## octafluorocyclobutane adsorbed on bare AlN(10-10), molecular adsorption, coverage 1.08 nm⁻²
r2SCAN+rVV10 results
Bader charge on the adsorbate (net, positive for electron loss): -0.09 e
adsorbate-induced shift of the vacuum level: -0.46 eV